crystal	symmetry	system	method	remark	Marcus capture barrier (hole capture at charge -1) [eV]
monoclinic HfO2	P21/c	Ni on Hf's site, net spin 2 μB at charge 0 and 1 μB at charge -1	DD-r2SCAN	the spin is unsure; a lower electronic state was found; the carrier changes its orbital on the way; the host also self-traps holes; such barriers missed their lab check, and real ones can be far lower	0.01